Simulation summary

crystal & space group & theory & result \\
\hline
Ti₄AuAg & P4/mmm, No. 123 & HISS & electronic density of states near the Fermi level (within about 0.2 eV) 0.297 states/eV per atom \\
KMgBi & P4/nmm, No. 129 & r²SCAN & average volume per atom 33.7 A^3/atom \\